[PBEsol] (101)-oriented alpha-cristobalite SiO2 with 4.9 Q3 Si-OH surface sites per nm², band of the bend of CH bonded to two C and Ru (mixed with the C-C stretch of CH bonded to two C and Ru; the 4th highest in wavenumber of 6 such; 2 modes per cell) at the reacting site after the step O-H* + RuCpEt(CO)2 → O-Ru(C5H5)(CO)2* + C2H6, 1.6 nm² cell (remark: such values missed their lab check in r2SCAN+rVV10; the product may have lower forms): harmonic wavenumber (intensity-weighted mean) = 996 cm-1